| Compound | Case | Functional | Remark | Result |
|---|---|---|---|---|
| amorphous indium gallium zinc oxide with an atomic ratio of In:Ga:Zn = 1:1:2 | O atom (bonded to 1 In and 3 Zn; 3.49 Å from the defect) at an O vacancy holding one H (charge -1; as H on metal; the missing O was bonded to 1 Ga and 2 Zn; nearest metals Zn at 1.6 Å, Zn at 1.9 Å, Ga at 2.0 Å, Zn at 2.9 Å and Ga at 3.3 Å) | HSE06 on r2SCAN geometries | such values missed their lab check; a learned potential made the glass; it may ionize in a larger cell; metals trap two of the electrons, and in HSE06 such forms are almost never as stable as charge +1 | C_Q(¹⁷O) -3.05 MHz |
| low-density amorphous InGaZnO₄ (4.75 g/cm³) | O atom (bonded to 3 In at 2.06 to 2.10 Å), quenched sample no. 1, free of defects | r²SCAN | such values missed their lab check; a learned potential made the glass | C_Q(¹⁷O) 3.86 MHz; electric-field-gradient (EFG) asymmetry η 0.88 |
| amorphous In-Ga-Zn oxide (In:Ga:Zn = 2:1:1) | O atom (bonded to 2 In and 2 Ga; to 2 In and 1 Ga without the defect; 3.33 Å from the defect) at an O vacancy (charge 0; the missing O was bonded to 2 In and 2 Zn; nearest metals In at 1.3 Å, In at 1.8 Å, Zn at 2.3 Å, Zn at 2.7 Å and Ga at 3.5 Å) | HSE06 on r2SCAN geometries | such values missed their lab check; a learned potential made the glass; includes a lasting rearrangement of the glass | C_Q(¹⁷O) -2.33 MHz |
| amorphous indium gallium zinc oxide with an atomic ratio of In:Ga:Zn = 2:1:3 | O atom (neighbours Ga at 2.01 Å (which has 4 O), Ga at 2.01 Å (4 O), Zn at 2.06 Å (4 O), Zn at 2.14 Å (4 O); 2.21 Å from the defect) at an O vacancy (charge +2; the missing O was bonded to 1 In, 1 Ga and 2 Zn; nearest metals Zn at 2.1 Å, Zn at 2.2 Å, In at 2.4 Å, Ga at 2.5 Å and In at 3.0 Å) | HSE06 on r2SCAN geometries | such values missed their lab check; a learned potential made the glass | C_Q(¹⁷O) 2.29 MHz; electric-field-gradient (EFG) asymmetry η 0.71 |
| amorphous GaZnO_x (Ga/Zn = 1/1) | O atom (bonded to 2 Ga and 1 Zn; 3.27 Å from the defect) at an O vacancy (charge 0; the missing O was bonded to 2 Ga and 2 Zn; nearest metals Zn at 1.7 Å, Ga at 1.8 Å, Ga at 1.8 Å, Zn at 2.6 Å and Zn at 3.1 Å) | HSE06 on r2SCAN geometries | such values missed their lab check; a learned potential made the glass; the sign means little, as η is near 1 | C_Q(¹⁷O) -4.76 MHz |
| amorphous In-Ga-Zn oxide (In:Ga:Zn = 1:4:1) | O atom (neighbours Ga at 1.85 Å (which has 4 O), Ga at 1.87 Å (4 O), Zn at 1.97 Å (5 O); 2.51 Å from the defect) at interstitial H (charge -1; as H on metal; nearest metals Ga at 1.6 Å, Zn at 2.5 Å, Ga at 2.7 Å, In at 2.9 Å and In at 3.3 Å) | HSE06 on r2SCAN geometries | such values missed their lab check; a learned potential made the glass; usually not the lowest form at this charge | C_Q(¹⁷O) 5.69 MHz; electric-field-gradient (EFG) asymmetry η 0.41 |
| amorphous GaZnO_x (Ga/Zn = 2/1) | O atom (bonded to 2 Ga and 1 Zn at 1.79 to 2.17 Å), quenched sample no. 2, free of defects | r²SCAN | such values missed their lab check; a learned potential made the glass | C_Q(¹⁷O) 4.27 MHz; electric-field-gradient (EFG) asymmetry η 0.75 |
| amorphous In-Ga-Zn oxide (In:Ga:Zn = 4:2:3) | O atom (bonded to 4 In; 3.18 Å from the defect) at an O vacancy (charge 0; the missing O was bonded to 2 In, 1 Ga and 1 Zn; nearest metals In at 1.7 Å, Zn at 1.9 Å, In at 2.5 Å, Ga at 2.6 Å and Zn at 3.5 Å) | LAK on r2SCAN geometries | such values missed their lab check; a learned potential made the glass; it may ionize in a larger cell | C_Q(¹⁷O) 1.40 MHz |
| amorphous indium gallium zinc oxide with an atomic ratio of In:Ga:Zn = 3:1:1 | O atom (bonded to 3 In and 1 Zn; 2.78 Å from the defect) at an O vacancy holding two H (charge +2; as one H on metal and a hydroxyl; the missing O was bonded to 1 In and 3 Zn; nearest metals In at 2.0 Å, Zn at 2.1 Å, Zn at 2.3 Å, Zn at 2.8 Å and Zn at 3.1 Å) | LAK on r2SCAN geometries | such values missed their lab check; a learned potential made the glass | C_Q(¹⁷O) 2.32 MHz |
| amorphous In-Ga-Zn oxide (In:Ga:Zn = 1:1:4) | O atom (bonded to 1 In and 3 Zn; 3.70 Å from the defect) at interstitial H (charge +1; as a hydroxyl; nearest metals Zn at 2.4 Å, Zn at 2.4 Å, Zn at 2.5 Å, Zn at 2.7 Å and Zn at 2.8 Å) | HSE06 on r2SCAN geometries | such values missed their lab check; a learned potential made the glass | C_Q(¹⁷O) 1.94 MHz |
| amorphous indium gallium zinc oxide with an atomic ratio of In:Ga:Zn = 1:3:6 | O atom (bonded to 1 Ga and 2 Zn; 2.62 Å from the defect) at an O vacancy holding one H (charge -1; as H on metal; the missing O was bonded to 1 Ga and 3 Zn; nearest metals Zn at 1.4 Å, Zn at 1.4 Å, Zn at 1.6 Å, Zn at 3.4 Å and Zn at 3.4 Å) | r²SCAN | such values missed their lab check; a learned potential made the glass; metals trap two of the electrons, and in HSE06 such forms are almost never as stable as charge +1 | C_Q(¹⁷O) 4.83 MHz; electric-field-gradient (EFG) asymmetry η 0.59 |
| amorphous InGaO_x (In/Ga = 1/5) | O atom (bonded to 3 Ga at 1.84 to 1.97 Å), quenched sample no. 2, free of defects | r2SCAN with semicore states | such values missed their lab check; a learned potential made the glass | C_Q(¹⁷O) 5.12 MHz |
| amorphous indium gallium zinc oxide with an atomic ratio of In:Ga:Zn = 1:3:2 | O atom (bonded to 2 Ga and 1 Zn; 2.93 Å from the defect) at an O vacancy (charge +2; the missing O was bonded to 2 Ga and 1 Zn; nearest metals Ga at 2.3 Å, Zn at 2.7 Å, Ga at 3.2 Å, Ga at 3.4 Å and Zn at 3.5 Å) | HSE06 on r2SCAN geometries | such values missed their lab check; a learned potential made the glass | C_Q(¹⁷O) 5.68 MHz |
| amorphous In-Ga-Zn oxide (In:Ga:Zn = 3:1:2) | O atom (bonded to 4 In; 3.65 Å from the defect) at an O vacancy (charge +2; the missing O was bonded to 1 In, 2 Ga and 1 Zn; nearest metals Zn at 2.0 Å, In at 2.1 Å, Ga at 2.2 Å, Ga at 2.3 Å and In at 3.7 Å) | r²SCAN | such values missed their lab check; a learned potential made the glass; includes a lasting rearrangement of the glass | C_Q(¹⁷O) -2.91 MHz; electric-field-gradient (EFG) asymmetry η 0.52 |
| amorphous indium gallium zinc oxide with an atomic ratio of In:Ga:Zn = 2:2:1 | O atom (bonded to 3 In and 1 Ga; 3.89 Å from the defect) at interstitial H (charge +1; as a hydroxyl; nearest metals Ga at 2.3 Å, Ga at 2.3 Å, Zn at 2.4 Å, Zn at 2.5 Å and In at 2.6 Å) | HSE06 on r2SCAN geometries | such values missed their lab check; a learned potential made the glass; includes a lasting rearrangement of the glass | C_Q(¹⁷O) -2.64 MHz |
| amorphous InZnO_x (In/Zn = 1/1) | O atom (neighbours In at 2.09 Å (which has 4 O), In at 2.12 Å (5 O), In at 2.19 Å (6 O), Zn at 2.30 Å (5 O); 2.5 Å from the defect) at interstitial H (charge -1; as H on metal; nearest metals In at 2.0 Å, In at 2.0 Å, Zn at 2.8 Å, In at 2.9 Å and In at 3.8 Å) | r²SCAN | such values missed their lab check; a learned potential made the glass; usually not the lowest form at this charge | C_Q(¹⁷O) 3.31 MHz; electric-field-gradient (EFG) asymmetry η 0.26 |